Simulation summary

compound & case & method & remark & result \\
\hline
SiGe (F-43m) with Sb on 3.7% of the Ge sites (8.7×10²⁰ cm⁻³) & ordered alloy, periodic array of neutral dopants, at the undoped r2SCAN lattice, no spin-orbit coupling & TASK on r2SCAN geometries & not checked against measurements & Fermi level above the conduction band edge (undoped host with as many electrons in rigid bands) 0.265 eV; density of states at the Fermi level (undoped host with as many electrons in rigid bands) 5e+21 per eV per cm³ \\
Te-substituted InP (F-43m, 3.7% Te occupancy on the P site, 7.3×10²⁰ cm⁻³) & periodic doping, neutral charge state, lattice vectors held at pristine r2SCAN+rVV10 values, SOC off & LAK on r2SCAN geometries & not checked against measurements & Fermi level above the conduction band edge (undoped host with as many electrons in rigid bands) 0.840 eV; density of states at the Fermi level (undoped host with as many electrons in rigid bands) 5.9e+21 per eV per cm³ \\
W-substituted In$_2$O$_3$ (Ia-3, 6.25% of the In sublattice, dopant concentration 1.9×10²¹ cm⁻³) & periodically repeated neutral dopants, site with 6 O neighbors and point symmetry 2, r2SCAN lattice constants of the pristine host, no SOC & LAK on r2SCAN geometries & not checked against measurements; another form is close in energy, and other methods may prefer it & Fermi level above the conduction band edge 1.583 eV \\
rhombohedral InGaZnO$_4$ (R3m) with La substituting for 25% of the Zn (3.1×10²¹ dopants per cm³) & crystalline, Ga and Zn in distinct layers, ordered neutral dopants, lattice constants fixed at pristine r2SCAN values, SOC neglected & TASK on r2SCAN geometries & not checked against measurements & Fermi level above the conduction band edge (undoped host with as many electrons in rigid bands) 1.899 eV; density of states at the Fermi level (undoped host with as many electrons in rigid bands) 3.3e+21 per eV per cm³ \\